Simulation summary

When ZrN in P-62m is calculated with r2SCAN (remark: without LO-TO splitting), the highest-frequency Γ mode without LO–TO splitting is 686 cm⁻¹. We ran PET-MAD-S 1.6 (machine-learned potential) on ZnTiN2 (zinc titanium nitride) in I-42d (remark: without LO-TO splitting) and found that its highest-frequency Γ mode without LO–TO splitting is 706 cm⁻¹. When Ni4GaGe3 (nickel gallium germanide) in Im-3m is calculated with r2SCAN (remark: without LO-TO splitting), the highest-frequency Γ mode without LO–TO splitting is 220 cm⁻¹. We ran PBE0-1/3 on ordered ZnS0.5Te0.5 in P3m1 (uniaxial strain ε = +3% along [11-20]) (remark: without LO-TO splitting) and found that its highest-frequency Γ mode without LO–TO splitting is 330 cm⁻¹.